{"formula": "K2SrCd2O4", "sg": "C2/m", "case": "neutral O interstitial, 27-atom cell", "xc": "HSE06", "largest host-atom relaxation distance [angstrom]": 0.491}
{"formula": "MgScIr₄Ga₂", "sg": "P4/mmm", "case": "neutral iridium-on-gallium antisite (Ir_Ga) (site 1 of 2), 32-atom supercell, referenced to the pure elements", "xc": "r2SCAN", "energy of formation [eV]": 3.15}
{"formula": "Zr₆RuIn", "sg": "R-3", "xc": "HSE06", "theoretical bandgap [eV]": 0.00}
{"formula": "elpasolite Rb₂NaTiF₆", "xc": "r2SCAN", "degree of spin polarisation around E_F [%]": 100, "largest local magnetic moment (spin contribution) [μ_B]": 0.786}
{"formula": "Mg₃Cd₃SeSTe₄", "sg": "Cm", "xc": "r2SCAN", "avg. distance from Mg to its 4 NNs [angstrom]": 2.674}
{"formula": "Mo₂Ru₄CuAl", "sg": "R-3m", "case": "neutral molybdenum-on-ruthenium antisite (Mo_Ru) (8-fold site), 32-atom simulation cell", "xc": "HSE12", "electronic density of states near the Fermi level (within about 0.4 eV) [states/eV per atom]": 0.232}
{"formula": "Ag₉Cu", "sg": "P4/m", "case": "(110) surface, slab thickness = 9.0 Å", "xc": "HISS", "remark": "doubtful: it includes the strain energy of another functional's geometry", "surface energy [J/m2]": 1.01}
{"formula": "Hf₂TaSe₄Te₂", "sg": "P3m1", "case": "neutral tantalum monovacancy (V_Ta), 36-atom simulation cell", "xc": "r2SCAN+D3(BJ)", "electronic density of states near the Fermi level (within about 0.4 eV) [states/eV per atom]": 0.243}
{"formula": "MgZrAg", "sg": "P4/nmm", "xc": "optB88-vdW", "electronic density of states near the Fermi level (within about 0.2 eV) [states/eV per atom]": 0.416}
{"formula": "CaCu₂O₃", "sg": "Pmmn", "case": "hydrogen replacing oxygen (H_O) (4-fold site), 16.7% H-doped", "xc": "rMS-RPBEl", "electronic density of states near the Fermi level (within about 0.4 eV) [states/eV per atom]": 0.218}
{"formula": "FrNaLiP", "sg": "Pmn21", "xc": "r2SCANh", "theoretical bandgap [eV]": 1.25}
{"formula": "V₂MoS₆", "sg": "C2/m", "case": "2D sheet, 2L", "xc": "mBEEF", "theoretical bandgap [eV]": 0.00}
{"formula": "MnBe5Te6", "sg": "Cm", "xc": "PBEsol+DMFT", "theoretical bandgap [eV]": 2.33}
{"formula": "TaIrZn2", "sg": "I-4m2", "case": "neutral Ir-on-Zn antisite (site 2 of 2), 32-atom cell", "xc": "HSE06", "theoretical energy gap between occupied and unoccupied states [eV]": 0.000}
{"formula": "BaIrGa₂", "sg": "R-3m", "case": "(10-10) surface, slab thickness = 12.3 Å", "xc": "r2SCAN", "surface energy [J/m2]": 1.10}
{"formula": "BaNbAs", "sg": "P4/nmm", "case": "neutral As vacancy, 48-atom cell, from the pure elements", "xc": "rev-vdW-DF2", "remark": "doubtful: it includes the strain energy of another functional's geometry", "energy of formation [eV]": 4.27}